DFT results

## Ca3Ge2 (P4/mbm)
DFT (r2SCAN) results
field gradient's asymmetry (Ge): 0.52

## Nb5Mo4Mn (P4/mmm)
r²SCAN + SOC results
magnetic anisotropy constant: -0.061 MJ/m³
magnetic anisotropy energy: -0.063 meV per magnetic atom

## BiOF(001) (P4/nmm) grown on Cs$_{2}$TeCl$_{6}$(100) (Fm-3m)
r²SCAN+rVV10 with HSE06 band edges results
remark: this method missed its lab check
conduction offset (film less substrate): -0.70 eV

## BFeIr (No. 43)
r²SCAN + SOC results
magnetic anisotropy constant: 0.52 MJ/m³
magnetic anisotropy energy: 0.11 meV per magnetic atom
magnetic anisotropy field: 1.3 T
magnetic hardness parameter: 0.83
bound on the energy product: 186 kJ/m³

## Au$_{2}$InTm$_{2}$ (No. 127)
DFT (r2SCAN) results
field gradient Vzz (Au): 17.7 ×10²¹ V/m²
field gradient's asymmetry (Au): 0.85
quadrupole coupling size (Au): 235 MHz
highest NQR line (Au): 131 MHz

## CoIr$_{5}$ (No. 189)
DFT (r2SCAN) results
field gradient Vzz (Co): -0.64 ×10²¹ V/m²
field gradient's asymmetry (Co): 0.31
quadrupole coupling size (Co): 6.51 MHz
highest NQR line (Co): 1.38 MHz

## MgPt2Si2 (C2/m)
DFT (r2SCAN) results
field gradient's asymmetry (Si): 0.08

## InP$_{3}$/Ga$_{2}$AsP(001) stack
r²SCAN with HSE06 band edges results
remark: this method failed its lab check
electron barrier: 1.36 eV
hole barrier: 0.45 eV

## Al$_{3}$CrV$_{12}$ (No. 47)
DFT (r2SCAN) results
mean spins with what they induce (Cr): 1.73 μB

## K$_{4}$P$_{2}$Zn (No. 166)
HSE06 + SOC results
undoped Seebeck coefficient (a, 900 K): -792 μV/K
undoped Seebeck coefficient (c, 900 K): -920 μV/K

## Ba4MgSi2N6 (Fddd), La on Ba's site, site 16g at 0.12 0.12 0.29, in the growth that favours it most
r²SCAN with HSE06 band edges results
remark: further charges may be stable
formation energy with Fermi level in mid gap: -0.28 eV

## AlF$_{6}$Y (No. 225), point defect Ti$_{\mathrm{Al}}$, under the most favorable growth conditions for the defect
r²SCAN with HSE06 band edges results
formation energy with Fermi level at valence band top (charge +1): -5.40 eV
formation energy with Fermi level at valence band top (charge 0): 0.28 eV
formation energy with Fermi level at valence band top (charge -1): 8.70 eV
formation energy with Fermi level at valence band top (charge -2): 18.39 eV

## Cl$_{6}$MnPu (No. 12)
r²SCAN+U+rVV10 shifted to the HSE06 gap results
onset of direct absorption at 10 per μm: 2.72 eV
direct absorption at 589 nm: 8.5 per μm

## Li$_{2}$MnPaSe$_{4}$ (No. 119)
DFT (r2SCAN) results
calculated least direct gap: 0.61 eV

## Ca3PI3 (I4132), at 300 K
r²SCAN+rVV10 results
median free path (heat carriers): 39 nm
median speed (heat carriers): 1.8 km/s
median lifetime (heat carriers): 27 ps

## NbPt$_{2}$Zn (No. 123)
DFT (r2SCAN) results
field gradient Vzz (Pt): 3.45 ×10²¹ V/m²
field gradient's asymmetry (Pt): 0.00

## Sc6IrBi2 (P-62m)
DFT (r2SCAN) results
quadrupole coupling size (Bi): 10.5 MHz
highest NQR line (Bi): 1.75 MHz

## YAl3C3 (P63/mmc), holes
HSE06 + SOC results
highest power factor over relaxation time (with a coefficient of at least 100 microvolt per K, 600 K): 11 ×10¹⁰ W/(m K² s)

## BaO$_{4}$Y$_{2}$ (No. 62), point defect La$_{\mathrm{Ba}}$, under the most favorable growth conditions for the defect
r²SCAN with HSE06 band edges results
remark: further charges may be stable
formation energy with Fermi level at valence band top (charge +1): -3.64 eV

## MoS$_{2}$(0001) (P6$_{3}$/mmc) grown on PbBr$_{2}$(001) (Pnma)
r²SCAN+rVV10 with HSE06 band edges results
remark: this method missed its lab check
conduction offset (film less substrate): -0.65 eV

## Ge$_{2}$PtSr (No. 166)
DFT (r2SCAN) results
field gradient Vzz (Ge): 0.50 ×10²¹ V/m²
quadrupole coupling size (Ge): 2.36 MHz
highest NQR line (Ge): 0.393 MHz

## rhombohedral Sb$_{2}$Se$_{3}$, conduction electrons
r²SCAN + SOC results
remark: The undoped crystal's own electrons and holes change the coefficient by 10 μV/K or more up to 10¹⁸ per cm³ at 300 K, up to 10¹⁹ at 600 K and up to 10¹⁹ at 900 K, and the second set's often at heavier doping and lower temperature too. Those values, of which some even have their sign reversed, hang on the gap, and on giving electrons and holes the same relaxation time. r2SCAN usually makes a gap too narrow. HSE06 gives these bands a gap of 0.19 eV
Seebeck coefficient at 900 K (doping 1e+18 per cm³): 12 μV/K

## aluminum-hafnium-oxygen glass (25 at.% Al, 12.5 at.% Hf and 62.5 at.% O), point defect Cu$_{\mathrm{Al}}$, mean of the individual site values
hybrid DFT (HSE06) results
remark: this method missed its lab check; a learned potential made the glass
vertical level above valence band (charge -2 to -1): 2.36 eV
vertical level below conduction band (charge -2 to -1): 3.38 eV

## Fe6GeSi (P4/mmm)
DFT (r2SCAN) results
lowest plasmon: 20.10 eV
width of hyperbolic range: 0.00 eV

## Hg$_{2}$NaO$_{4}$Os (No. 119), osmium-189 Mössbauer spectra
r²SCAN+rVV10 results
quadrupole coupling (Os): 14.98 mm/s
field gradient Vzz (Os): 21.0 ×10²¹ V/m²
field gradient's asymmetry (Os): 0.00

## NiPt2Cu2 (C2/m)
r²SCAN + SOC results
orbital moments (spins along [1 0 0.82], Ni): 0.023 μB
orbital moments (spins along [1 0 0.82], Pt): 0.055 μB
orbital moments (spins along b, Ni): 0.019 μB
orbital moments (spins along b, Pt): 0.052 μB

## Co2MoSi (P4/mmm)
r²SCAN + SOC results
orbital moments (spins along c, Co): 0.012 μB

## non-crystalline Ti$_{0.45}$Zr$_{0.27}$Cu$_{0.22}$Ni$_{0.06}$
DFT (r2SCAN) results
remark: a learned potential made the glass; the density missed its lab check
mean coordination by solid-angle shells: 12.250
mean bond length by solid-angle shells: 2.897 Å

## In3Sn (I4/mmm)
DFT (r2SCAN) results
energy above hull: 76 meV/atom

## AuO$_{2}$Y (No. 166), gold-197 Mössbauer spectra
DFT (r2SCAN) results
quadrupole splitting (Au): -3.92 mm/s
field gradient Vzz (Au): -36.9 ×10²¹ V/m²
field gradient's asymmetry (Au): 0.00

## B$_{2}$GaPt$_{9}$Y$_{3}$ (No. 164)
DFT (r2SCAN) results
highest NQR line (B): 0.104 MHz

## AuO$_{6}$Tl$_{3}$ (No. 2), gold-197 Mössbauer spectra
DFT (r2SCAN) results
quadrupole splitting (Au): 1.11 mm/s
field gradient Vzz (Au): 9.97 ×10²¹ V/m²
field gradient's asymmetry (Au): 0.53